Simulation summary

Sb3AsTe6 (10-3) (P21/m) | r²SCAN+D4 | E_surf 0.18 J/m²
BaMg5Ga3 (010) (Cmcm) | DFT-r2SCAN | E_surf 0.70 J/m²
BaZrN2 (001) (P4/nmm) | r²SCAN+rVV10 | E_surf 0.75 J/m²
SrZn3O4 (010) (Cm) | DFT-r2SCAN | E_surf 0.93 J/m²
CuMnGaS3 (Cm), (100) surface | DFT-r2SCAN (remark: may be polar) | E_surf 0.66 J/m²
SbAs3Te6 (102) (P21/m) | r²SCAN+D4 | E_surf 0.24 J/m²
TlICl4 (111) (I4/mcm) | DFT-r2SCAN | E_surf 0.12 J/m²
C14 NbMn2 (21-30) | DFT-r2SCAN | E_surf 2.38 J/m²
corundum-type In2O3 (10-14) (R-3c) | DFT-r2SCAN | E_surf 1.51 J/m²
Ni3Cu5 (110) (Cmmm) | DFT-r2SCAN | E_surf 2.03 J/m²
La4NCl5 (100) (C2/m) | r²SCAN+rVV10 | E_surf 0.28 J/m²
Sc2Ti2O7 (C2/m), (13-1) surface | DFT-r2SCAN | E_surf 1.16 J/m²
half-Heusler LiBeAs (331) | DFT-r2SCAN | E_surf 0.55 J/m²
BaRuO4 (112) (I41/a) | DFT-r2SCAN | E_surf 0.46 J/m²
MgCd2S3 (110) (Cmc21) | r²SCAN+rVV10 | E_surf 0.60 J/m²
TmTaB4 (11-24) (P6/mmm) | DFT-r2SCAN | E_surf 2.76 J/m²